Within DFT (PBEsol), CsK2AgO2 (I4/mmm, tetragonal) is found to have a second-order elastic constant C13 of 22.35 GPa, a second-order elastic constant C33 of 67.74 GPa, a second-order elastic constant C44 of 4.85 GPa, a Poisson's ratio from the Hill-averaged bulk and shear moduli of 0.349, a v_L (polycrystal) of 3.341 km/s and a v_t (polycrystal) of 1.610 km/s.
LiMgP (R-3m, rhombohedral) was studied in DFT (PBEsol), where its second-order elastic constant C13 equals 21.36 GPa, its second-order elastic constant C33 equals 97.11 GPa, its second-order elastic constant C44 equals 36.72 GPa, its Poisson's ratio from the Hill-averaged bulk and shear moduli equals 0.198, its v_L (polycrystal) equals 7.331 km/s and its v_t (polycrystal) equals 4.497 km/s.
Within DFT (PBEsol), Cu3NbSe3Te (R3m, rhombohedral) is found to have a second-order elastic constant C13 of 27.48 GPa, a second-order elastic constant C33 of 72.07 GPa, a second-order elastic constant C44 of 30.30 GPa, a Poisson's ratio from the Hill-averaged bulk and shear moduli of 0.237, a v_L (polycrystal) of 3.536 km/s and a v_t (polycrystal) of 2.075 km/s.
Cs2Pb2O3 (R-3m) was studied in DFT-LDA, where its second-order elastic constant C13 equals 6.44 GPa, its second-order elastic constant C33 equals 48.93 GPa, its second-order elastic constant C44 equals 8.87 GPa, its Poisson's ratio from the Hill-averaged bulk and shear moduli equals 0.251, its v_L (polycrystal) equals 2.675 km/s and its v_t (polycrystal) equals 1.543 km/s.
Within DFT-LDA, CaYS2 (P4/mmm, tetragonal) is found to have a second-order elastic constant C13 of 22.19 GPa, a second-order elastic constant C33 of 227.5 GPa, a second-order elastic constant C44 of 39.10 GPa, a Poisson's ratio from the Hill-averaged bulk and shear moduli of 0.239, a v_L (polycrystal) of 6.494 km/s and a v_t (polycrystal) of 3.801 km/s.
Within HSE03, RbNa4AuP2 (R-3m, rhombohedral) is found to have a second-order elastic constant C13 of 4.34 GPa, a second-order elastic constant C33 of 33.49 GPa, a second-order elastic constant C44 of 6.49 GPa, a Poisson's ratio from the Hill-averaged bulk and shear moduli of 0.269, a v_L (polycrystal) of 3.238 km/s and a v_t (polycrystal) of 1.819 km/s.
WAuNi2 (I-4m2, tetragonal) was studied in DFT (PBEsol), where its second-order elastic constant C13 equals 205.2 GPa, its second-order elastic constant C33 equals 368.6 GPa, its second-order elastic constant C44 equals 112.5 GPa and its Poisson's ratio from the Hill-averaged bulk and shear moduli equals 0.367.
CoNiCu (P4mm) was studied in DFT (PBEsol), where its second-order elastic constant C13 equals 169.5 GPa, its second-order elastic constant C33 equals 271.9 GPa, its second-order elastic constant C44 equals 131.2 GPa, its largest local spin magnetic moment μ_spin equals 1.685 μ_B, its Poisson's ratio from the Hill-averaged bulk and shear moduli equals 0.315 and its v_L (polycrystal) equals 5.914 km/s.
Within DFT (PBEsol), ZnHfO3 (R3c, rhombohedral) is found to have a second-order elastic constant C13 of 121.5 GPa, a second-order elastic constant C33 of 247.9 GPa, a second-order elastic constant C44 of 76.48 GPa, a Poisson's ratio from the Hill-averaged bulk and shear moduli of 0.314, a v_L (polycrystal) of 5.780 km/s and a v_t (polycrystal) of 3.013 km/s.
BaPdO3 (P6_322, hexagonal) was studied in DFT (PBEsol), where its second-order elastic constant C13 equals 61.81 GPa, its second-order elastic constant C33 equals 232.5 GPa, its second-order elastic constant C44 equals 38.08 GPa, its Poisson's ratio from the Hill-averaged bulk and shear moduli equals 0.332, its v_L (polycrystal) equals 4.867 km/s and its v_t (polycrystal) equals 2.442 km/s.
Within DFT (r2SCAN), Zn2Sn2S3Se (R3m, rhombohedral) (remark: doubtful: it relaxed to a cell whose proportions differ from the given one's by over 8%) is found to have a second-order elastic constant C13 of 4.22 GPa, a second-order elastic constant C33 of 9.91 GPa, a second-order elastic constant C44 of 3.31 GPa and a Poisson's ratio from the Hill-averaged bulk and shear moduli of 0.285.
Within DFT (PBEsol), CsKS (P4_2/mmc, tetragonal) is found to have a second-order elastic constant C13 of 10.64 GPa, a second-order elastic constant C33 of 31.25 GPa, a second-order elastic constant C44 of 3.09 GPa, a Poisson's ratio from the Hill-averaged bulk and shear moduli of 0.355, a v_L (polycrystal) of 2.911 km/s and a v_t (polycrystal) of 1.380 km/s.
B2NP (P3m1, trigonal) was studied in GFN1-xTB (tight binding), where its second-order elastic constant C13 equals 80.06 GPa, its second-order elastic constant C33 equals 621.4 GPa, its second-order elastic constant C44 equals 149.1 GPa, its Poisson's ratio from the Hill-averaged bulk and shear moduli equals 0.184, its estimated Vickers hardness (empirical correlation) equals 26.31 GPa and its v_L (polycrystal) equals 12.08 km/s.
SnPtS4 (P-3m1) was studied in rev-vdW-DF2, where its second-order elastic constant C13 equals 21.06 GPa, its second-order elastic constant C33 equals 27.22 GPa, its second-order elastic constant C44 equals 14.45 GPa and its Poisson's ratio from the Hill-averaged bulk and shear moduli equals 0.238.
Within DFT-LDA, GaAlSe2 (P-6m2) is found to have a second-order elastic constant C13 of 11.00 GPa, a second-order elastic constant C33 of 32.45 GPa, a second-order elastic constant C44 of 9.41 GPa and a Poisson's ratio from the Hill-averaged bulk and shear moduli of 0.247.
ZnZr2Sn (I4/mmm, tetragonal) was studied in DFT (PBEsol), where its second-order elastic constant C13 equals 90.71 GPa, its second-order elastic constant C33 equals 159.3 GPa, its second-order elastic constant C44 equals 91.62 GPa, its polarization-averaged intraband plasma energy equals 4.431 eV, its basal-plane Drude plasma energy ħω_p equals 4.923 eV and its Drude ħω_p (c-axis component) equals 3.229 eV.
Within hybrid DFT (HSE06), PdAuIn2 (P-3m1, trigonal) is found to have a second-order elastic constant C13 of 66.40 GPa, a second-order elastic constant C33 of 183.2 GPa, a second-order elastic constant C44 of 29.43 GPa and a Poisson's ratio from the Hill-averaged bulk and shear moduli of 0.430.
Within hybrid DFT (HSE06), AuAgCu2 (P4/mmm, tetragonal) is found to have a second-order elastic constant C13 of 115.5 GPa, a second-order elastic constant C33 of 128.3 GPa, a second-order elastic constant C44 of 63.99 GPa, a Poisson's ratio from the Hill-averaged bulk and shear moduli of 0.380, a v_L (polycrystal) of 3.669 km/s and a v_t (polycrystal) of 1.614 km/s.
Within DFT (PBEsol), Ti3Pt3Sn2Si (P3m1, trigonal) is found to have a second-order elastic constant C13 of 109.0 GPa, a second-order elastic constant C33 of 259.5 GPa, a second-order elastic constant C44 of 59.49 GPa, a Poisson's ratio from the Hill-averaged bulk and shear moduli of 0.322, a v_L (polycrystal) of 4.961 km/s and a v_t (polycrystal) of 2.541 km/s.
Within DFT (PBEsol), MgCd3Zn2Se6 (P3m1, trigonal) is found to have a second-order elastic constant C13 of 37.94 GPa, a second-order elastic constant C33 of 95.64 GPa, a second-order elastic constant C44 of 14.52 GPa, a Poisson's ratio from the Hill-averaged bulk and shear moduli of 0.355, a v_L (polycrystal) of 3.853 km/s and a v_t (polycrystal) of 1.829 km/s.
Within DFT (PBEsol), SrMnCuP2 (I-4m2) (remark: not the ground state) is found to have a second-order elastic constant C13 of 46.47 GPa, a second-order elastic constant C33 of 66.15 GPa, a second-order elastic constant C44 of 43.05 GPa, a largest local spin magnetic moment μ_spin of 2.613 μ_B, a Poisson's ratio from the Hill-averaged bulk and shear moduli of 0.244 and a v_L (polycrystal) of 4.703 km/s.
CdSc2S4 (P-42m, tetragonal) was studied in N12, where its second-order elastic constant C13 equals 23.02 GPa, its second-order elastic constant C33 equals 35.14 GPa, its second-order elastic constant C44 equals 15.43 GPa, its Poisson's ratio from the Hill-averaged bulk and shear moduli equals 0.322, its v_L (polycrystal) equals 3.833 km/s and its v_t (polycrystal) equals 1.964 km/s.
CsBrCl2 (R-3m, rhombohedral) was studied in hybrid DFT (HSE06), where its second-order elastic constant C13 equals 3.51 GPa, its second-order elastic constant C33 equals 27.59 GPa, its second-order elastic constant C44 equals 3.62 GPa, its Poisson's ratio from the Hill-averaged bulk and shear moduli equals 0.295, its v_L (polycrystal) equals 2.165 km/s and its v_t (polycrystal) equals 1.167 km/s.
Within hybrid DFT (HSE06), Ba2SrIn (P4/mmm, tetragonal) is found to have a second-order elastic constant C13 of 9.55 GPa, a second-order elastic constant C33 of 17.87 GPa, a second-order elastic constant C44 of 11.35 GPa, a Poisson's ratio from the Hill-averaged bulk and shear moduli of 0.210, a v_L (polycrystal) of 2.624 km/s and a v_t (polycrystal) of 1.589 km/s.
CsScS2 (P-3m1, trigonal) was studied in DFT (PBEsol), where its second-order elastic constant C13 equals 24.53 GPa, its second-order elastic constant C33 equals 120.3 GPa, its second-order elastic constant C44 equals 24.20 GPa, its Poisson's ratio from the Hill-averaged bulk and shear moduli equals 0.260, its v_L (polycrystal) equals 4.705 km/s and its v_t (polycrystal) equals 2.680 km/s.
Within DFT (PBEsol), AgSn2Sb (R3m, rhombohedral) is found to have a second-order elastic constant C13 of 56.42 GPa, a second-order elastic constant C33 of 76.26 GPa, a second-order elastic constant C44 of 20.00 GPa, a polarization-averaged intraband plasma energy of 7.011 eV, a basal-plane Drude plasma energy ħω_p of 5.802 eV and a Drude ħω_p (c-axis component) of 8.953 eV.
Within HSEsol, Y2SiSe (P4/mmm, tetragonal) is found to have a second-order elastic constant C13 of 22.12 GPa, a second-order elastic constant C33 of 211.9 GPa, a second-order elastic constant C44 of 39.01 GPa, a Poisson's ratio from the Hill-averaged bulk and shear moduli of 0.241, a v_L (polycrystal) of 5.440 km/s and a v_t (polycrystal) of 3.178 km/s.
CoMn3Ni4 (P4/mmm, tetragonal) was studied in DFT (PBEsol) (remark: not the ground state), where its second-order elastic constant C13 equals 177.6 GPa, its second-order elastic constant C33 equals 367.8 GPa, its second-order elastic constant C44 equals 171.5 GPa, its largest local spin magnetic moment μ_spin equals 1.788 μ_B, its Poisson's ratio from the Hill-averaged bulk and shear moduli equals 0.266 and its v_L (polycrystal) equals 6.453 km/s.
CaHgI2 (R-3m, rhombohedral) was studied in DFT (PBEsol), where its second-order elastic constant C13 equals 3.99 GPa, its second-order elastic constant C33 equals 10.33 GPa, its second-order elastic constant C44 equals 3.68 GPa, its Poisson's ratio from the Hill-averaged bulk and shear moduli equals 0.243, its v_L (polycrystal) equals 1.706 km/s and its v_t (polycrystal) equals 0.993 km/s.
Within DFT (PBEsol), CaHgO2 (P6_3/mmc, hexagonal) is found to have a second-order elastic constant C13 of 56.52 GPa, a second-order elastic constant C33 of 257.1 GPa, a second-order elastic constant C44 of 4.36 GPa and a Poisson's ratio from the Hill-averaged bulk and shear moduli of 0.388.
Cd4Zn3S6Se (R3m, rhombohedral) was studied in DFT (PBEsol), where its second-order elastic constant C13 equals 45.07 GPa, its second-order elastic constant C33 equals 118.5 GPa, its second-order elastic constant C44 equals 18.48 GPa, its Poisson's ratio from the Hill-averaged bulk and shear moduli equals 0.348, its v_L (polycrystal) equals 4.418 km/s and its v_t (polycrystal) equals 2.132 km/s.
AuAg2In (I-4m2) was studied in DFT (PBEsol), where its second-order elastic constant C13 equals 111.2 GPa, its second-order elastic constant C33 equals 131.1 GPa, its second-order elastic constant C44 equals 43.29 GPa, its polarization-averaged intraband plasma energy equals 8.505 eV, its basal-plane Drude plasma energy ħω_p equals 8.330 eV and its Drude ħω_p (c-axis component) equals 8.846 eV.